Task: estimate the r2SCAN meta-GGA result for amorphous Co77Ta12B11 (remark: a learned potential made the glass).
Answer: volumetric mass density 10.25 g cm⁻³, average coordination number 12.2, average bond distance 2.499 Å and energy of formation 0.0319 eV per atom

Task: estimate the r2SCAN+rVV10 result for glassy Si₀.₇₇Al₀.₂₃O₀.₉₄₂N₀.₆₂₈ (remark: a learned potential made the glass).
Answer: volumetric mass density 2.846 g cm⁻³, elastic modulus 146 GPa, average number of nearest neighbors per cation 4.07, average bond distance 1.717 Å and energy of formation -2.15 eV per atom